Ti₂NbCN₂ (I4/mmm, #139), neutral C interstitial (Cᵢ), 30-atom cell, from the pure elements / HSE06 hybrid DFT (remark: doubtful: it includes the strain energy of another functional's geometry) / defect formation enthalpy ΔHf: 4.73 eV
Sc₄Pd₂CuIn (R3̄m, #166), neutral In on the Pd site (InPd), 32-atom cell, from the pure elements / PET-OMat-S (machine-learned potential) / defect formation enthalpy ΔHf: 0.87 eV
Ni₆ZnGa₈ (R3̄, #148), neutral Ga vacancy defect (VGa) (6-fold site), 30-atom cell, from the pure elements / r2SCAN meta-GGA / defect formation enthalpy ΔHf: 2.25 eV
Cu11Sb3 (Pm), neutral Sb vacancy (site 1 of 3), 28-atom cell, Cu-rich / DFT (PBEsol) / defect formation enthalpy ΔHf: 1.68 eV
Fe7Ir (I4/mmm), neutral Fe-on-Ir antisite, 32-atom cell, Fe-rich / MS-B86bl (remark: doubtful: it includes the strain energy of another functional's geometry) / defect formation enthalpy ΔHf: -0.16 eV
Sr2IrCu3Ga4 (P-4m2), neutral Cu-on-Ga antisite (site 3 of 3), 30-atom cell, from the pure elements / DFT (PBEsol) / defect formation enthalpy ΔHf: 1.30 eV
Ga₄Al₂P₃As₃ (Pm, #6), neutral Ga on the As site (GaAs) (site 2 of 3), 24-atom cell, from the pure elements / PBEsol+D3(BJ) (remark: doubtful: it includes the strain energy of another functional's geometry) / defect formation enthalpy ΔHf: 1.75 eV
ordered HfSe₁.₄Te₀.₆ (P3m1, #156), neutral Te vacancy defect (VTe) (site 3 of 3), 45-atom cell, from the pure elements / r²SCAN+D3(BJ) / defect formation enthalpy ΔHf: 3.06 eV
GaAl₂P₂As (Cm, #8), neutral P vacancy defect (VP) (next to 2 Al and 2 Ga), 36-atom cell, from the pure elements / SevenNet-l3i5 (machine-learned potential) / defect formation enthalpy ΔHf: 3.38 eV
Zr₃Fe₂Rh (P4/mmm, #123), neutral Rh vacancy defect (VRh), 24-atom cell, from the pure elements / r2SCAN meta-GGA / defect formation enthalpy ΔHf: 2.45 eV
TiPt₂S₂Se₄ (P3̄m1, #164), neutral Ti on the Pt site (TiPt), 36-atom cell, from the pure elements / BEEF-vdW (remark: doubtful: it relaxed to a cell whose proportions differ from the given one's by over 8%) / defect formation enthalpy ΔHf: -1.73 eV
La₂Pt₃Zn₄In (P4̄m2, #115), neutral In on the La site (InLa), 30-atom cell, from the pure elements / r2SCAN meta-GGA / defect formation enthalpy ΔHf: 2.44 eV